{"compound": "Mg₂B₂O₅", "space_group": "P1̄", "method": "the study of doping limits (r²SCAN, against HSE06's band edges)", "n-type dopability limit below the conduction-band minimum (CBM) [eV]": 1.57, "p-type doping limit relative to the valence band maximum [eV]": 0.62}
{"compound": "BePd₃₂", "space_group": "Pm3̄m", "system": "spin-restricted", "method": "r²SCAN", "mass density [g/cm³]": 11.62, "cohesive energy Ec [eV per atom]": 4.10, "electronic density of states at the Fermi level N(EF) [per eV per atom]": 2.082}